First-principles data

- CrMo3C2N2 (P-3m1, No. 164), (11-20) surface, 5.7 Å slab: DFT (LDA) (remark: doubtful: it includes the strain energy of another functional's geometry) surface energy per unit area 3.4 J/m^2
- K2NiF4-type Sr2TiO4, substitutional bismuth on the titanium site (Bi_{Ti}), 1 out of 5: SCAN total magnetic moment per cell 1 μB, largest local magnetic moment (spin contribution) 0.230 μB
- Fe2CoPt3Ni2 (R3m): PET-OMat-S (machine-learned potential) heat of formation 0.0 eV per atom
- Janus PtSSe (P3m1, No. 156), nanosheet, N = 4 layers: WC calculated E_g 0.0 eV
- In4AlP2As3 (R3m, No. 160): PET-OMat-S (machine-learned potential) Voigt–Reuss–Hill shear modulus 29.20 GPa, isotropic Young's modulus in the Voigt–Reuss–Hill (VRH) scheme 74.29 GPa, C11 97.77 GPa, C12 34.80 GPa, C13 28.69 GPa, C33 109.1 GPa
- BaSrHfTiO6 (F-43m, No. 216): DFT-PBE Debye temperature from elastic constants 534.6 K
- B2 AuMg (Pm-3m), neutral Mg vacancy, 32-atom cell: DFT-PBE density of electronic states g(E) within roughly 0.4 eV on either side of the Fermi level 0.283 states/eV per atom
- GeSiO4 (C2221), (110) surface, 15.2 Å film: MACE-MPA-0 (machine-learned potential) surface energy per unit area 0.9 J/m^2
- Cu3In2AlO6 (C2/m, No. 12), (010) surface, 14.4 Å slab: DFT (LDA) electron affinity χ 4.4 eV
- TaNiSi2 (Pmn2_1, No. 31): DFT-PBE volume per atom 13 Å^3/atom
- AgCuAl2 (P4mm, No. 99): rev-vdW-DF2 density of electronic states g(E) within roughly 0.4 eV on either side of the Fermi level 0.365 states/eV per atom
- Th3Al2 (P4/mbm, No. 127), neutral thorium self-interstitial (Th_{i}), 30-atom simulation cell: DFT-r2SCAN density of electronic states g(E) within roughly 0.4 eV on either side of the Fermi level 0.965 states/eV per atom
- Ni6CuAgAl8 (Cmmm): DFT-PBEsol density of electronic states g(E) within roughly 0.4 eV on either side of the Fermi level 0.317 states/eV per atom, enthalpy of mixing ΔH_mix from the Cmmm end members Ni3AgAl4 and Ni3CuAl4 6.702 meV per atom
- Zr2AlN3 (I4/mmm, No. 139), (001) surface, 13.3 Å slab: revPBE workfunction 0.7 eV
- LaCuOSe (P4/nmm, No. 129), (100) surface, 4.0 Å slab: DFT-HSE06 calculated min. direct gap 2.078 eV [observed: bulk LaCuOSe (P4/nmm): band gap = 2.8 eV (direct)]
- Pb4SnSe5 (R-3m, No. 166), (11-20) surface, 6.6 Å slab: DFT-PBE E_vac − E_VBM 4.0 eV
- ordered InSb0.5As0.5 (P-4m2, No. 115), (100) surface, 11.4 Å slab: DFT-PBE mean nearest-neighbour distance 2.744 angstrom, vertical distance between the film's topmost and bottommost nuclei 9.870 angstrom, minimum distance between any two atoms 2.649 angstrom
- zinc blende CdSe, (110) surface, 10.8 Å slab: PBE+D4 electron affinity χ 4.4 eV [observed: CdSe (hexagonal, P63mc): electron affinity = 4.95 eV]
- SnPtS2Se2 (C2/m), sheet, 1 layer: PET-MAD-S 1.6 (machine-learned potential) (remark: doubtful: it includes the strain energy of another functional's geometry) heat of formation -0.5 eV per atom
- LaEuVPO8 (I-4m2): DFT-PBEsol volume per atom 14 Å^3/atom
- Na2ZnGeO4 (C2/m, No. 12), (010) surface, 7.6 Å slab: DFT-PBE E_vac − E_VBM 4.3 eV
- Mg5Pb (P-62m, No. 189): DFT (LDA) (remark: doubtful) density of electronic states g(E) within roughly 0.2 eV on either side of the Fermi level 0.404 states/eV per atom
- Ta2O5 (Pmmn, No. 59), (010) surface, 6.5 Å slab: DFT-r2SCAN (remark: doubtful: it includes the strain energy of another functional's geometry) surface energy per unit area 0.8 J/m^2
- TiF2Br2 (Cmmm, No. 65): PET-MAD-S 1.6+D3(BJ) (machine-learned potential) volume per atom 24 Å^3/atom